Calculated properties

RuIr (space group P-3m1), -1% biaxial strain in the (0001) plane; SCAN; Fermi velocity averaged over the Fermi surface 5.695 10⁵ m/s; ΔE vs. the undeformed cell 6.481 meV/atom; average in-plane stress (tensile positive) -8.071 GPa
HfZrN2 (space group P-6m2), started as P3m1; optB88-vdW (remark: doubtful); Fermi velocity averaged over the Fermi surface 4.584 10⁵ m/s